HSE12s run on monoclinic MgB2F8 [#12], 2D form, 2 layers thick finished: ionization potential (IP) = 12.92 eV
MS1 run on hexagonal K3Bi [#194], (0001) surface plane, 5.4 Å thick film finished: ionization potential (IP) = 2.28 eV
N12-SX run on trigonal InAl3As3Sb [#156], (11-20) surface plane, 6.2 Å thick film finished: ionization potential (IP) = 5.41 eV
vdW-DF-C09 run on rhombohedral Ba2PI [#166], (11-20) surface plane, 7.0 Å thick film finished: ionization potential (IP) = 2.36 eV